{"formula": "tetragonal RuCuAl4(1 0 0)", "sg": "I422, No. 97", "case": "thickness t = 12.0 Å", "xc": "PBE", "work function [eV]": 4.13}
{"formula": "cubic NiSi2(1 1 1)", "sg": "Fm-3m, No. 225", "case": "thickness t = 6.2 Å", "xc": "PBEsol", "work function [eV]": 4.57, "observed": "NiSi2 (Fm-3m): work function 5.03 eV"}
{"formula": "rhombohedral ordered Ta0.5Nb0.5C(0 1 0)", "sg": "R-3m, No. 166", "case": "thickness t = 4.7 Å", "xc": "PBEsol", "work function [eV]": 4.16}
{"formula": "monoclinic NbWSe4", "sg": "C2/m, No. 12", "case": "2D form, 2 ML", "xc": "rev-vdW-DF2", "work function [eV]": 5.54}
{"formula": "cubic LiPdGa2(1 1 0)", "sg": "Fm-3m, No. 225", "case": "thickness t = 4.4 Å", "xc": "PBE", "work function [eV]": 3.94}
{"formula": "TaAsBr", "case": "neutral point defect Vac_{Br} in a sheet, cell size N_atoms = 36", "xc": "PBE", "remark": "doubtful", "work function [eV]": 3.81}
{"formula": "Mo", "case": "(110)-oriented slab, roughly 9 Å in thickness, outermost Mo sites occupied by Ag", "xc": "PBE", "work function [eV]": 4.52}
{"formula": "orthorhombic W2MoSi6(1 0 0)", "sg": "Fmmm, No. 69", "case": "thickness t = 6.8 Å", "xc": "r2SCAN", "work function [eV]": 4.29}
{"formula": "TaRuN", "sg": "P4/nmm", "case": "(100) surface, 7.6 Å film", "xc": "PBEsol", "work function [eV]": 4.08}
{"formula": "211 MAX phase V2AlC(10-10)", "case": "thickness t = 12.6 Å", "xc": "r2SCAN", "work function [eV]": 3.88}
{"formula": "1T-CrTe2", "sg": "P-3m1", "case": "sheet, 1 layer", "xc": "rev-vdW-DF2", "work function [eV]": 5.28}
{"formula": "CdI2-type FeCl2", "case": "2D form, 1L", "xc": "LDA", "work function [eV]": 5.68}
{"formula": "Ti3Ta2NbC6", "sg": "C2/m", "case": "(100) surface, 14.0 Å film", "xc": "PBE", "work function [eV]": 3.92}
{"formula": "SbVTe3Se", "case": "2D form", "xc": "PBEsol", "remark": "doubtful", "work function [eV]": 5.00}
{"formula": "Ti", "case": "(0001)-oriented slab, roughly 12 Å in thickness, outermost Ti sites occupied by Ta", "xc": "PBEsol", "work function [eV]": 4.99}
{"formula": "monoclinic ordered CoGe0.5Si0.5(1 0 0)", "sg": "P2_1, No. 4", "case": "thickness t = 9.0 Å", "xc": "PBEsol", "work function [eV]": 4.59}
{"formula": "orthorhombic Sr2Ca2Bi2O(1 0 0)", "sg": "Imm2, No. 44", "case": "thickness t = 12.0 Å", "xc": "HSE06", "remark": "doubtful: the step to a band edge, which was taken from another method's bands, may not hold here", "work function [eV]": 3.36}
{"formula": "tetragonal ZrSiS(1 0 0)", "sg": "P4/nmm, No. 129", "case": "thickness t = 8.8 Å", "xc": "PBEsol", "work function [eV]": 4.52}
{"formula": "NaBi", "case": "(110)-oriented slab, ~12 Å thick ({100} of the parent cubic lattice), outermost Na replaced by Cd", "xc": "PBEsol", "work function [eV]": 4.40}
{"formula": "rhombohedral Ag(0001)", "sg": "R-3m, No. 166", "case": "thickness t = 14.2 Å", "xc": "PBEsol", "work function [eV]": 4.63, "observed": "Ag (phase not stated): work function 4.3 eV (in vacuum)"}
{"formula": "beta-MoSi2(11-20)", "case": "thickness t = 8.4 Å", "xc": "LDA", "work function [eV]": 4.78, "observed": "MoSi2 (I4/mmm): work function 4.5 eV (approximate mid-value of reported values)"}
{"formula": "gamma-TiCu(0 0 1)", "case": "thickness t = 17.5 Å", "xc": "rev-vdW-DF2", "work function [eV]": 3.84}
{"formula": "GeSSe", "case": "P substituting for S in a sheet, 1 in 12", "xc": "PBE", "remark": "doubtful", "work function [eV]": 5.91}
{"formula": "TaN", "case": "(11-20)-oriented slab, thickness ≈ 10 Å", "xc": "LDA", "work function [eV]": 4.66}
{"formula": "Ti3O5", "case": "(001) film, about 10 Å thick, with W for the outermost Ti", "xc": "HSE06", "remark": "doubtful: this k-mesh is coarse for a metal", "work function [eV]": 4.47}
{"formula": "hexagonal ZrOs2(10-10)", "sg": "P6_3/mmc, No. 194", "case": "thickness t = 9.0 Å", "xc": "PBEsol", "work function [eV]": 4.06}
{"formula": "tetragonal Cr2In(1 0 0)", "sg": "I4/mmm, No. 139", "case": "thickness t = 9.0 Å", "xc": "r2SCAN+rVV10", "work function [eV]": 4.14}
{"formula": "WC-type NbN(11-20)", "sg": "P-6m2, No. 187", "case": "thickness t = 7.4 Å", "xc": "r2SCAN", "work function [eV]": 4.14, "observed": "NbN (phase not stated): work function 3.92 eV"}
{"formula": "ZrTiSi4", "sg": "Amm2", "case": "(010) surface, 9.0 Å film", "xc": "PBEsol", "work function [eV]": 4.43}
{"formula": "Ta2NbC3", "sg": "C2/m", "case": "(100) surface, 20.0 Å film", "xc": "r2SCAN", "work function [eV]": 3.55}
{"formula": "orthorhombic WGeSi(0 0 1)", "sg": "Cmcm, No. 63", "case": "thickness t = 7.0 Å", "xc": "r2SCAN", "work function [eV]": 4.39}
{"formula": "WReSe4", "sg": "Cm", "case": "sheet, 1 layer", "xc": "PBE+D3(BJ)", "work function [eV]": 4.24}